Calculated properties

At the r2SCAN level, Li₃Ag₄CuCd₄In₈S₂₀ (I4̄) shows a density of 4.38 g/cm³, an energy above competing phases of 26 meV/atom and a cohesive energy of 3.34 eV/atom.
According to HSE06, TaBr₃Cl (C2/m) has a formation energy of -1.1 eV/atom.
According to HSE06, ScWN₃ (R3c) has a formation energy of -0.9 eV/atom.
At the r2SCAN level, Zn4Ti3Ge3O16 (P1) shows a formation energy of -2.2 eV/atom.
According to a learned potential, on slabs that it relaxed and DFT didn't, CsTi₃Sb₃ (C2/m) has a mean surface energy of the equilibrium shape, from slabs that a learned potential relaxed and DFT didn't of 0.34 J/m², a share of the equilibrium shape on its main form of face, from slabs that a learned potential relaxed and DFT didn't of 73 %, a flatness of the equilibrium shape, from slabs that a learned potential relaxed and DFT didn't of 4.89, an elongation of the equilibrium shape, from slabs that a learned potential relaxed and DFT didn't of 1.06 and a sphericity of the equilibrium shape, from slabs that a learned potential relaxed and DFT didn't of 0.61.
At the a learned potential, on a structure that the potential relaxed and DFT didn't level, Mg2Ti5ReN8 (Immm) shows a volume by a learned potential, on a structure that it relaxed and DFT didn't of 9.46 Å³ per atom, a formation energy by a learned potential, on a structure that it relaxed and DFT didn't of -1.361 eV per atom and an energy above rivals by a learned potential, on a structure that it relaxed and DFT didn't of 42 meV per atom.
At the r2SCAN level, Ac4Ti3O12 (R-3) shows a calculated band gap of 3.5 eV.
At the RPBE level, Mo₅OsSi₁₂ (C2/m) (compare: mixture) shows a volume in RPBE of 13.68 Å³ per atom and a formation energy in RPBE of -0.397 eV per atom.
At the r2SCAN+U level, CsRb₃V₄F₁₂ (P6₃/mmc) shows a shear modulus of 31 GPa and a Young's modulus of 80 GPa.
According to r2SCAN, Ba₈Bi₄ScGa₃O₂₄ (I4/mmm) has a shear modulus of 85 GPa and a Young's modulus of 212 GPa.
At the r2SCAN level, Sc₅Hf₃ (Amm2) shows a volume of 24 Å³/atom.
At the r2SCAN level, BaCaLaZnO₄F (111) (Fmmm) shows a surface energy of 0.9 J/m2.
According to HSE06, HfV6O17 (C2) has a formation energy of -2.5 eV/atom.
According to r2SCAN, Ca₃N₂ (P1̄) has a volume of 19 Å³/atom.
At the HSE06 level, cubic perovskite CsCaF₃ shows a calculated least direct gap of 9.24 eV.
According to r2SCAN, Ni₅Ta₁₁O₃₂ (Cmmm) (remark: the magnetic order is undecided) has a largest atomic moment of 1.64 μB, a magnetisation of 0.19 T, a size of the spin polarisation at Fermi level of 100 % and a lead of parallel spins over the best other order of 1 meV per magnetic atom.
According to r2SCAN, TiAl₂Ge (I4/mmm) has a formation energy of -0.3 eV/atom.
At the r2SCAN level, RhNbO₄ (100) (I4₁md) shows an ionization energy of 6.3 eV.
At the r2SCAN level, Th₃Al₂C (I4/mmm) shows a formation energy of -0.1 eV/atom.
At the r2SCAN level, LaIr₃B (Cm) shows a formation energy of -0.7 eV/atom.
According to HSE06, Mo₄Cr₄Mn₄Si₂₃ (C2) has a calculated band gap of 0.9 eV.
At the r2SCAN level, AgPd₇O₁₂ (P2/m) shows a formation energy of -0.5 eV/atom.
At the band alignment in G0W0 (on r2SCAN's bands) level, the (10-10) surface of LiLa3SiS7 (P63) (against: water) shows a limiting margin for splitting neutral water by G0W0 at the most stable face of 0.54 eV.
At the r2SCAN+rVV10 level, Mg₃Zr₂Bi₃ (112̄0) (P6₃/mcm) shows a work function of 3.6 eV.